Computed values

Task: estimate the r²SCAN result for an H interstitial in amorphous In-Ga-Sn-Zn-O with atomic ratio In:Ga:Sn:Zn = 2:1:1:2 (mean over O sites with Ga1Sn1Zn2 coordination) (remark: a learned potential made the glass; not checked against measurements).
Answer: ΔE vs the average O site for the +1 charge state 0.04 eV

Q: What does HSE06 ΔSCF on r²SCAN+rVV10 geometries give for a C atom (bonded to 3 H and C; C-C 1.52 Å) of intact adsorbed GaEt3 on hydroxylated (-111) surface of monoclinic ZrO2 with 4.5 bridging OH groups per nm² (adsorption density 0.75 nm⁻²) (remark: not checked against measurements; a bond of the surface opens)?
A: The C 1s BE shift from TEGa vapor (reference atom: C bonded to 3 H and C) is -0.94 eV.